DFT results

Ga2AlP3 [Cmc2_1] (Cmc21 ordering, 33% unlike pairs) was studied in GFN1-xTB (tight binding), where its energy relative to the Cmc21 ordering with 44% unlike pairs equals 4.208 meV/atom.